Simulation summary

formula & system & method & remark & result \\
\hline
NbCl$_5$ on fluorinated m-HfO$_2$($\bar{1}$11), surface F density 18.3 × 10¹⁴ cm⁻² & coverage 0.76 per nm², intact & HSE06-D3//r2SCAN+rVV10 & not checked against measurements; partly dissociated, with a bond stretched by over 18%; the surface is metastable, as it has a lower form; a bond of the surface opens & E$_{ads}$ (negative for stable adsorption) -1.36 eV \\
imidazole adsorbed on amorphous SiO2 with 4.1 OH per nm² & coverage 0.69 per nm², intact & rev-vdW-DF2//r2SCAN+rVV10 & the same calculation in r2SCAN+rVV10 missed its lab check; one small patch, and a learned potential made the glass; the surface is metastable, as it has a lower form & E$_{ads}$ (negative for stable adsorption) -1.28 eV \\
GaEt3 adsorbed on Si(111), with one CH3 on each top Si atom & coverage 0.87 per nm², intact & ωB97M-V//r2SCAN+rVV10 & not checked against measurements & E$_{ads}$ (negative for stable adsorption) -0.66 eV \\
B$_2$H$_6$ on NH-covered TiN(111) (θ = 1 ML NH, next-layer N sites) & coverage 1.08 per nm², intact & vdW-DF2 & not checked against measurements; an idealized termination & E$_{ads}$ (negative for stable adsorption) -0.27 eV \\
SiMe2(OMe)2 adsorbed on hydroxylated α-Al2O3(0001), with 15.3 bridging OH per nm² & coverage 0.73 per nm², intact & rev-vdW-DF2//r2SCAN+rVV10 & not checked against measurements & E$_{ads}$ (negative for stable adsorption) -0.73 eV \\
H$_2$O adsorbed on the Mo (321) facet & - & rev-vdW-DF2 & this method missed its lab check & adsorption energy (negative values indicate binding) -0.85 eV \\
SiF$_2$(CH$_3$)$_2$ adsorbed on the Ru (0001) facet & - & RPBE//rev-vdW-DF2 & the same calculation in rev-vdW-DF2 missed its lab check & adsorption energy (negative values indicate binding) 0.28 eV; reaction energy of formation from gaseous CH$_4$, SiH$_4$, HF and H$_2$ -1.59 eV \\
AlCpCl2 adsorbed on Al-terminated Al3Ti(110) & - & optB88-vdW//rev-vdW-DF2 & the same calculation in rev-vdW-DF2 missed its lab check & adsorption energy (negative values indicate binding) -2.18 eV; formation energy taking Al(s), CH$_4$(g), HCl(g) and H$_2$(g) as the reference states 1.24 eV \\